Computed values

At the PBEsol level, a cadmium dopant on an indium site in Ag₆InSn [P4/mmm, No. 123] (site fraction 1/4) shows a density of electronic states g(E) within roughly 0.4 eV on either side of the Fermi level of 0.295 states/eV per atom.